DFT results

Calculations on Ba3ScFe2O9 (space group No. 164) with r2SCAN yield a net moment of 0.47 μB per atom.

Calculations on Fe5Co6Ga (space group No. 65) (shear strain of +0.75% between the [001] and [010] directions) with r2SCAN yield a net moment of 2.07 μB per atom.

With PBEsol, we obtain for IrNiAg3Pt2 (space group No. 8) a net moment of 0.16 μB per atom.

Calculations on Ni8N (space group No. 225) (+1% uniaxial deformation along [001]) with LAK yield a net moment of 0.56 μB per atom.

Calculations on Fe6InGe (space group P4/mmm) with PBEsol yield a net moment of 1.68 μB per atom.

Calculations on TlCrO2Cl2 (space group No. 25) (opposite spins on successive (010) layers) with rVV10 yield a net moment of 0.00 μB per atom.

Calculations on Ba2Co3O5 (space group No. 71) with OFR2 yield a net moment of 0.72 μB per atom.

Calculations on HfZrVS6 (space group No. 146) with vdW-DF-C09 yield a net moment of 0.11 μB per atom.